{"formula": "hydroxylated α-cristobalite SiO2(101) (single silanols, 4.9 OH/nm²)", "case": "surface O atom (bonded to Si, and to Hf of the adsorbate; 0.3 Å below the adsorbate-free surface's top heavy atom) beside the adsorbed product of the step O-H* + HfBr4 → O-HfBr3* + HBr, coverage 0.61 per nm²", "xc": "r2SCAN+rVV10", "remark": "the product may have lower forms", "length of the O–Si bond [angstrom]": 1.62, "oxygen–hafnium bond distance to the adsorbate [angstrom]": 1.92}